Computed values

| formula | space group | case | method | remark | result |
|---|---|---|---|---|---|
| AlB₂N₂P | Cm | - | PBE+D3(BJ) | doubtful: the result may have an error that comes from the set-up or the analysis | first-shell Al bond distance (max.) 1.873 Å |
| Y₂TaNbO₈ | Immm | - | PET-OMat-S (machine-learned potential) | - | volume 13.6 Å3/atom |
| LaAg₅ | P6/mmm | - | MACE-MPA-0 (machine-learned potential) | - | volume 22.0 Å3/atom |
| ordered Ge₀.₇₅Si₀.₂₅O₂ | C2/m | +2.25% [100]/[010] shear strain | PBEsol | - | direction-averaged hole mass mh (harmonic mean) 1.281 m0; total energy per atom referenced to zero strain 2.278 meV atom⁻¹; shear stress 3.620 GPa |
| Ta₂B | I4/mcm | - | PBEsol | - | formation energy per atom -0.56 eV atom⁻¹ |
| ordered Sn₀.₂₅Si₀.₇₅ | P3m1 | 2 GPa | GFN1-xTB (tight binding) | without LO-TO splitting | top zone-centre optical mode 467 1/cm |
| GeSi2N4 | Cc | - | PBE | - | calculated minimum direct energy gap 3.570 eV |
| IrO2 | P42/mnm | -3% uniaxial strain along [110] | r2SCAN+SOC | - | mean density of states in a window of roughly ±0.2 eV centred on EF 0.439 states/eV per atom; total energy per atom referenced to zero strain 14.93 meV atom⁻¹; σ (uniaxial, tension positive) -15.39 GPa |
| FeGa₂Te₄ | P4̄2m | 3 GPa | PBE | - | highest spin magnetic moment among all atomic sites 3.004 Bohr magnetons |
| TiCrO₃ | R3c | - | PBEsol | - | net spin moment 0.40 μB/atom |
| Cd4Hg2STe5 | P3m1 | +2% uniaxial strain along [0001], other dimensions held | Stillinger-Weber (force field) | - | total energy per atom referenced to zero strain 3.019 meV atom⁻¹; σ (uniaxial, tension positive) 1.480 GPa |
| tetragonal SiS2 | I-42d | - | LDA | - | low-frequency dielectric constant 8.2 |
| In₂Ga₃P₂As₃ | Imm2 | 4 GPa | PBEsol | - | first-shell Ga bond distance (max.) 2.421 Å; ΔV/V0 -5.072 % |
| ZrHfNbN₃ | Imm2 | - | PW91 | - | mean density of states in a window of roughly ±0.2 eV centred on EF 0.325 states/eV per atom |
| InCuNiSn | Pmm2 | - | PBEsol | - | volume 16.9 Å3/atom |
| GeO | P4/nmm | - | LDA | - | volume 13.0 Å3/atom |